Formula  Symmetry  Case  Method  Remark  Result
ordered Hf0.5Zr0.5O2  Pc, no. 7  substitutional Sb on the Hf site (Sb_Hf), net spin 1 μB at charge -2 and 0 μB at charge -3, in a metastable form at charge -2  r2SCAN meta-GGA  one charge is never the lowest (negative U); the same atoms are lower as another defect; such values missed their lab check  structural relaxation energy of the q = -2 state from the atomic positions of the q = -3 state 0.90 eV; dimensionless Huang–Rhys coupling constant S for the defect relaxing in charge state -2 from its charge -3 geometry 43; effective phonon energy ħΩ in charge state -2, along the -2/-3 configuration coordinate 16 meV; structural relaxation energy of the q = -3 state from the atomic positions of the q = -2 state 1.14 eV; dimensionless Huang–Rhys coupling constant S for the defect relaxing in charge state -3 from its charge -2 geometry 47; effective phonon energy ħΩ in charge state -3, along the -2/-3 configuration coordinate 20 meV
bixbyite In2O3  Ia-3, no. 206  substitutional Co on the In site (Co_In), on the In site with 6 O neighbours at a mean 2.18 Å, net spin 4 μB at charge 0 and 3 μB at charge -1  r2SCAN meta-GGA  the spin is unsure; a lower electronic state was found; one charge would lose its carrier to a band; from an extrapolated curve; such values missed their lab check  structural relaxation energy of the q = -1 state from the atomic positions of the q = 0 state 0.61 eV; dimensionless Huang–Rhys coupling constant S for the defect relaxing in charge state -1 from its charge 0 geometry 11
zinc-blende ZnTe  -  Zn vacancy (V_Zn), net spin 0 μB at charge 0 and 1 μB at charge -1  HISS  the spin is unsure; such values missed their lab check  structural relaxation energy of the q = -1 state from the atomic positions of the q = 0 state 1.61 eV
beta-Ga2O3  C2/m, no. 12  N–H complex (N_O–H_i), on the O site with 3 Ga neighbours at a mean 1.91 Å, net spin 1 μB at charge +3 and 0 μB at charge +2, in a metastable form at charge +2  r2SCAN meta-GGA  the pair isn't bound at some charges; from an extrapolated curve; such values missed their lab check  structural relaxation energy of the q = +3 state from the atomic positions of the q = +2 state 1.65 eV; dimensionless Huang–Rhys coupling constant S for the defect relaxing in charge state +3 from its charge +2 geometry 49
monoclinic HfO2  -  Ba–vacancy complex (Ba_Hf–V_O), on the O site with 3 Hf neighbours at a mean 2.08 Å, net spin 0 μB at charge -2 and 1 μB at charge -3  HISS  such values missed their lab check  structural relaxation energy of the q = -2 state from the atomic positions of the q = -3 state 0.89 eV; dimensionless Huang–Rhys coupling constant S for the defect relaxing in charge state -2 from its charge -3 geometry 22; effective phonon energy ħΩ in charge state -2, along the -2/-3 configuration coordinate 32 meV; structural relaxation energy of the q = -3 state from the atomic positions of the q = -2 state 0.80 eV; dimensionless Huang–Rhys coupling constant S for the defect relaxing in charge state -3 from its charge -2 geometry 20; effective phonon energy ħΩ in charge state -3, along the -2/-3 configuration coordinate 32 meV
α-quartz SiO2  -  F–S complex (F_O–S_O), net spin 1 μB at charge 0 and 0 μB at charge -1, in a metastable form at charge -1  r2SCAN meta-GGA  one charge is never the lowest (negative U); such values missed their lab check  structural relaxation energy of the q = 0 state from the atomic positions of the q = -1 state 2.64 eV; structural relaxation energy of the q = -1 state from the atomic positions of the q = 0 state 1.66 eV
4H-SiC  -  Mg–vacancy complex (Mg_Si–V_Si), on the quasi-cubic site of Si and the quasi-cubic site of Si, net spin 0 μB at charge 0 and 1 μB at charge -1, in a metastable form at charge 0  HSE06 hybrid DFT  the same atoms are lower as another defect; may be a broken-symmetry spin state; such values missed their lab check  structural relaxation energy of the q = 0 state from the atomic positions of the q = -1 state 0.31 eV; dimensionless Huang–Rhys coupling constant S for the defect relaxing in charge state 0 from its charge -1 geometry 5.2; effective phonon energy ħΩ in charge state 0, along the 0/-1 configuration coordinate 49 meV; structural relaxation energy of the q = -1 state from the atomic positions of the q = 0 state 0.39 eV; dimensionless Huang–Rhys coupling constant S for the defect relaxing in charge state -1 from its charge 0 geometry 6.0; effective phonon energy ħΩ in charge state -1, along the 0/-1 configuration coordinate 57 meV
rutile SnO2  P42/mnm  Mg on Sn's site, net spin 2 μB at charge 0 and 1 μB at charge -1  DD-r2SCAN  such values missed their lab check  structural relaxation energy of the q = 0 state from the atomic positions of the q = -1 state 1.23 eV; dimensionless Huang–Rhys coupling constant S for the defect relaxing in charge state 0 from its charge -1 geometry 37; effective phonon energy ħΩ in charge state 0, along the 0/-1 configuration coordinate 29 meV; structural relaxation energy of the q = -1 state from the atomic positions of the q = 0 state 1.39 eV; dimensionless Huang–Rhys coupling constant S for the defect relaxing in charge state -1 from its charge 0 geometry 37; effective phonon energy ħΩ in charge state -1, along the 0/-1 configuration coordinate 33 meV
diamond cubic Si  Fd-3m  C on Si's site next to Sb on Si's site, net spin 1 μB at charge 0 and 0 μB at charge -1  r2SCAN meta-GGA  one charge would lose its carrier to a band; from an extrapolated curve; such values missed their lab check  structural relaxation energy of the q = -1 state from the atomic positions of the q = 0 state 0.12 eV; dimensionless Huang–Rhys coupling constant S for the defect relaxing in charge state -1 from its charge 0 geometry 4.8
zincite (ZnO)  -  Cu–vacancy complex (Cu_Zn–V_O), net spin 1 μB at charge +2 and 0 μB at charge +1  r2SCAN meta-GGA  such values missed their lab check  structural relaxation energy of the q = +2 state from the atomic positions of the q = +1 state 0.70 eV; dimensionless Huang–Rhys coupling constant S for the defect relaxing in charge state +2 from its charge +1 geometry 19; effective phonon energy ħΩ in charge state +2, along the +2/+1 configuration coordinate 31 meV; structural relaxation energy of the q = +1 state from the atomic positions of the q = +2 state 0.55 eV; dimensionless Huang–Rhys coupling constant S for the defect relaxing in charge state +1 from its charge +2 geometry 19; effective phonon energy ħΩ in charge state +1, along the +2/+1 configuration coordinate 22 meV
beta-Si3N4  -  Mg–H complex (Mg_Si–H_i), net spin 1 μB at charge 0 and 0 μB at charge -1, in a metastable form at charge -1  r2SCAN meta-GGA  from an extrapolated curve; such values missed their lab check  structural relaxation energy of the q = 0 state from the atomic positions of the q = -1 state 0.51 eV; dimensionless Huang–Rhys coupling constant S for the defect relaxing in charge state 0 from its charge -1 geometry 6.8
zinc-blende ZnSe  F-43m, no. 216  substitutional P on the Se site (P_Se), net spin 1 μB at charge 0 and 0 μB at charge -1  r2SCAN meta-GGA  depends on the cell's size; such values missed their lab check  structural relaxation energy of the q = 0 state from the atomic positions of the q = -1 state 0.09 eV; dimensionless Huang–Rhys coupling constant S for the defect relaxing in charge state 0 from its charge -1 geometry 4.2; effective phonon energy ħΩ in charge state 0, along the 0/-1 configuration coordinate 13 meV; structural relaxation energy of the q = -1 state from the atomic positions of the q = 0 state 0.11 eV; dimensionless Huang–Rhys coupling constant S for the defect relaxing in charge state -1 from its charge 0 geometry 5.0; effective phonon energy ħΩ in charge state -1, along the 0/-1 configuration coordinate 17 meV
sinoite (Si2N2O)  -  substitutional Bi on the Si site (Bi_Si), net spin 0 μB at charge +1 and 1 μB at charge 0  DD-r2SCAN  such values missed their lab check  structural relaxation energy of the q = +1 state from the atomic positions of the q = 0 state 1.32 eV; dimensionless Huang–Rhys coupling constant S for the defect relaxing in charge state +1 from its charge 0 geometry 50; effective phonon energy ħΩ in charge state +1, along the +1/0 configuration coordinate 22 meV; structural relaxation energy of the q = 0 state from the atomic positions of the q = +1 state 1.33 eV; dimensionless Huang–Rhys coupling constant S for the defect relaxing in charge state 0 from its charge +1 geometry 45; effective phonon energy ħΩ in charge state 0, along the +1/0 configuration coordinate 25 meV
monoclinic ZrO2  -  substitutional N on the O site (N_O), on the O site with 3 Zr neighbours at a mean 2.09 Å, net spin 0 μB at charge +3 and 1 μB at charge +2, in a metastable form at charge +3  HSE06 hybrid DFT  one charge is never the lowest (negative U); a lower electronic state was found; such values missed their lab check  structural relaxation energy of the q = +3 state from the atomic positions of the q = +2 state 1.21 eV; dimensionless Huang–Rhys coupling constant S for the defect relaxing in charge state +3 from its charge +2 geometry 29; effective phonon energy ħΩ in charge state +3, along the +3/+2 configuration coordinate 36 meV; structural relaxation energy of the q = +2 state from the atomic positions of the q = +3 state 1.45 eV; dimensionless Huang–Rhys coupling constant S for the defect relaxing in charge state +2 from its charge +3 geometry 31; effective phonon energy ħΩ in charge state +2, along the +3/+2 configuration coordinate 42 meV
tetragonal GeO2  -  Ge vacancy (V_Ge), net spin 2 μB at charge -2 and 1 μB at charge -3  HISS  such values missed their lab check  structural relaxation energy of the q = -2 state from the atomic positions of the q = -3 state 1.56 eV; dimensionless Huang–Rhys coupling constant S for the defect relaxing in charge state -2 from its charge -3 geometry 33; effective phonon energy ħΩ in charge state -2, along the -2/-3 configuration coordinate 42 meV; structural relaxation energy of the q = -3 state from the atomic positions of the q = -2 state 1.68 eV; dimensionless Huang–Rhys coupling constant S for the defect relaxing in charge state -3 from its charge -2 geometry 32; effective phonon energy ħΩ in charge state -3, along the -2/-3 configuration coordinate 48 meV
diamond (C)  -  Se substitutional (Se_C), net spin 1 μB at charge +1 and 0 μB at charge 0  HSE06 hybrid DFT  such values missed their lab check  structural relaxation energy of the q = +1 state from the atomic positions of the q = 0 state 0.41 eV; dimensionless Huang–Rhys coupling constant S for the defect relaxing in charge state +1 from its charge 0 geometry 8.3; effective phonon energy ħΩ in charge state +1, along the +1/0 configuration coordinate 50 meV; structural relaxation energy of the q = 0 state from the atomic positions of the q = +1 state 0.41 eV; dimensionless Huang–Rhys coupling constant S for the defect relaxing in charge state 0 from its charge +1 geometry 7.6; effective phonon energy ħΩ in charge state 0, along the +1/0 configuration coordinate 54 meV